DFT results

Within HSE06, cubic Cu3PTe4 (P-43m, no. 215) is found to have a Poisson's ratio from the Hill-averaged bulk and shear moduli of 0.323, a longitudinal wave velocity of the polycrystalline aggregate of 3.809 km s⁻¹, a shear sound speed (polycrystalline) of 1.950 km s⁻¹ and a Debye temperature from elastic constants of 219.9 K. Within HSE06, orthorhombic ZnSnO3 (Amm2, no. 38) is found to have a formation energy per atom of -1.35 eV per atom. Within HSE06, ReIr3 (P63/mmc) (remark: without LO-TO splitting) is found to have an ω_max(Γ) of 194 1/cm. tetragonal LaPtGe3 (I4mm, no. 107) (+3% strain applied along the [001] axis) was studied in HSE06, where its calculated E_gap equals 0.00 eV. tetragonal ZrPdIn5 (P4/mmm, no. 123) was studied in PET-MAD-S 1.6 (machine-learned potential), where its single-crystal elastic constant C44 equals 22.53 GPa, its Poisson's ratio from the Hill-averaged bulk and shear moduli equals 0.365, its longitudinal wave velocity of the polycrystalline aggregate equals 3.440 km s⁻¹, its shear sound speed (polycrystalline) equals 1.588 km s⁻¹ and its Debye temperature from elastic constants equals 189.3 K. Within r²SCAN, monoclinic SrAg2AlGe (C2, no. 5) is found to have an average volume per atom of 21.7 Å³/atom. monoclinic GaAlAs2 (P2_1/m, no. 11) was studied in SCAN (remark: doubtful: it includes the strain energy of another functional's geometry), where its formation energy per atom equals -0.29 eV per atom. Within AM05, tetragonal Mg4Cd3O7 (I4/mmm, no. 139) is found to have a conduction-band effective mass of 0.29 m_e. Sr2MnO2Cl2 (I4/mmm) was studied in PET-OMat-S (machine-learned potential), where its average volume per atom equals 19.3 Å³/atom. Within PBEsol+SOC, tetragonal CoIr5 (P4/mmm, no. 123) is found to have a total magnetic moment per atom of 0.24 μB/atom. Within HSE06, monoclinic CaH4O2Br2 (C2/m, no. 12) (remark: without LO-TO splitting) is found to have an ω_max(Γ) of 3684 1/cm. tetragonal MgSc3Ag2 (P4/mmm, no. 123) was studied in PBEsol, where its single-crystal elastic constant C33 equals 68.15 GPa, its single-crystal elastic constant C44 equals 52.05 GPa, its Poisson's ratio from the Hill-averaged bulk and shear moduli equals 0.312, its longitudinal wave velocity of the polycrystalline aggregate equals 4.595 km s⁻¹, its shear sound speed (polycrystalline) equals 2.399 km s⁻¹ and its Debye temperature from elastic constants equals 292.3 K. Within optB88-vdW, ZrAuCd2 (P4/mmm) is found to have a lowest ω_opt(Γ) (< 0 if imaginary) of 60.02 1/cm. tetragonal SrAg2PbS4 (I-42m, no. 121) (+1.5% strain applied along the [100] axis) was studied in TM, where its calculated E_gap equals 0.00 eV. Within LDA, tetragonal Ag2HgGeS4 (I-42m, no. 121) is found to have an average volume per atom of 21.8 Å³/atom. monoclinic SrCaO4 (C2, no. 5) was studied in r2SCAN-L, where its hole effective mass (harmonic mean over directions) equals 1.649 m_e.